Gd2MgPd2 (space group P4/mbm) | r2SCAN | ΔHf: -0.7 eV atom⁻¹
Ga1 Y1 Zn1 (space group No. 186) | r2SCAN | computed band gap Eg: 0.0 eV
Ac6PtI10 (space group P-1) | HSE06 | computed lowest direct bandgap: 0.70 eV
Ba2CoSb2 (space group Ibam) | r²SCAN+rVV10 | ΔHf: -0.8 eV atom⁻¹
Y4MgSe3S4 (space group Cm) | r2SCAN | theoretical density: 3.96 g/cm³ | decomposition energy ΔEd (compound minus competing phases): 36 meV per atom
Mo6 S8 Sn1 (space group No. 148) | PBEsol, harmonic | lowest zone-centre optic phonon wavenumber calculated with PBEsol (negative when imaginary): 29 1/cm | highest Γ-point phonon frequency without LO-TO splitting (PBEsol): 440 1/cm | lowest phonon frequency at cell-doubling q-points (PBEsol, negative if imaginary): 22 1/cm | most negative phonon frequency (PBEsol, 0 if no imaginary modes): 0 1/cm | ω_max (PBEsol phonons): 440 1/cm | PBEsol mean phonon frequency ⟨ω⟩: 235 1/cm
Cd1 Lu1 Mg1 Y1 (space group No. 216) | r2SCAN | ΔHf: -0.2 eV atom⁻¹
KCoVO4·H2O (space group No. 31) | r²SCAN+U | theoretical density: 3.28 g/cm³
Mg1 O6 Te1 Th1 (space group No. 149) | r2SCAN | ΔHf: -2.6 eV atom⁻¹
SrCa2TeO6 (space group P21/c), no spin | r2SCAN | computed band gap Eg: 4.1 eV
Ba2 H1 P1 (space group No. 166) | r²SCAN+rVV10 | V/N: 30 A^3/atom
Ag1 Ga1 Mn2 S4 (space group No. 31) | r2SCAN | maximum atomic magnetic moment μ_max: 4.14 μB | magnetic polarization J: 0.00 T | energy by which FM order is favored over the best competing order: -98 meV per magnetic atom
B2 Co1 Fe1 Re2 (space group No. 26), nonmagnetic calculation | r2SCAN | shear modulus G: 179 GPa | Young's modulus (Y): 464 GPa
Cu1 La1 S3 Sn1 (space group No. 11) | r2SCAN | net magnetization: 0.0 Bohr magnetons per atom
Ca1 Pt1 Sb1 (space group No. 62) | r2SCAN | theoretical density: 8.85 g/cm³ | cohesive energy per atom: 4.52 eV atom⁻¹ | density of states at the Fermi energy: 0.42 per eV per atom
FeCrO3 (space group C2/m) | r2SCAN | net magnetization: 0.0 Bohr magnetons per atom
Al1 Cs2 S4 Sc1 (space group No. 5) | HSE06 | computed band gap Eg: 4.0 eV
Bi2 Eu1 Pd2 (space group No. 129) | r2SCAN | maximum atomic magnetic moment μ_max: 6.90 μB | magnetic polarization J: 0.00 T | abs((N_↑ − N_↓)/(N_↑ + N_↓)) at EF: 0.0 % | energy by which FM order is favored over the best competing order: -7 meV per magnetic atom
Cl6 Cu1 S2 (space group No. 2) | r²SCAN+rVV10 | theoretical density: 2.65 g/cm³ | decomposition energy ΔEd (compound minus competing phases): 27 meV per atom | cohesive energy per atom: 2.47 eV atom⁻¹
Au1 K1 La1 Sb1 (space group No. 216) | HSE06 | computed band gap Eg: 0.7 eV
wolframite-type GaTaO4 | PBE | shear modulus G: 83 GPa | Young's modulus (Y): 218 GPa
Ga1 Ge1 U1 (space group No. 9) | r2SCAN | maximum atomic magnetic moment μ_max: 2.55 μB | magnetic polarization J: 0.54 T | abs((N_↑ − N_↓)/(N_↑ + N_↓)) at EF: 32 % | energy by which FM order is favored over the best competing order: 12 meV per magnetic atom
B2 Nb1 O6 V1 (space group No. 2) | r²SCAN+U | V/N: 10 A^3/atom
NaH4F5 (space group I41/a) | PBE | theoretical density: 1.80 g/cm³ | decomposition energy ΔEd (compound minus competing phases): -14 meV per atom | cohesive energy per atom: 3.47 eV atom⁻¹
Sr2TaO3N (space group I4mm) | r²SCANh | ΔHf: -2.7 eV atom⁻¹
Cd2 S4 Sn1 (space group No. 74) | r²SCAN+rVV10 | theoretical density: 4.86 g/cm³ | decomposition energy ΔEd (compound minus competing phases): 25 meV per atom | cohesive energy per atom: 3.28 eV atom⁻¹
AgCoF5 (space group P4/m) | r²SCAN+U | theoretical density: 3.84 g/cm³ | decomposition energy ΔEd (compound minus competing phases): 75 meV per atom
VCoGe (space group Pnma) | r2SCAN | ΔHf: -0.3 eV atom⁻¹
Mo3B4 (space group Immm) | r2SCAN | V/N: 10 A^3/atom
Ba2PI (space group R-3m) | PBE | ΔHf: -1.5 eV atom⁻¹
F3 Mn1 (space group No. 146) | r²SCAN+U | maximum atomic magnetic moment μ_max: 4.16 μB | magnetic polarization J: 0.00 T | energy by which FM order is favored over the best competing order: -7 meV per magnetic atom [measured: F3 Mn1 (monoclinic, C2/c): ordered moment 4 μB (for Mn, 4.2 K)]
Mg2 Pt1 Si1 (space group No. 194) | r²SCAN+rVV10 | net magnetization: 0.0 Bohr magnetons per atom